Simulation summary

B trapped at a vacancy of N in Ti2CN [I41/amd] was studied in RPBE on rescaled r2SCAN geometries (remark: not checked against measurements), where its log10 of the vacancy concentration per host atom required to trap 50% of the B at 100 °C equals -41.4, its log10 of the vacancy concentration per host atom required to trap 50% of the B at 400 °C equals -23.2 and its log10 of the vacancy concentration per host atom required to trap 50% of the B at 800 °C equals -14.7.
A vacancy–Mg defect pair (v_O–Mg_Hf) in ordered Hf0.5Zr0.5O2 [Pc] (ordered alloy, lowest-energy configuration for each charge state) was studied in DD-r2SCAN (remark: the supercell may bias an open shell's anisotropy; a doubtful electronic state; not checked against measurements), where its dΔE_f/dε for (001) in-plane biaxial strain (positive in tension), q = -1, ε_F = 0 at the VBM equals 29 meV/% and its linear coefficient of E_f(ε) for uniaxial stress in the [100] direction, ε > 0 in tension, charge state -1, ε_F at the VBM equals 44 meV/%.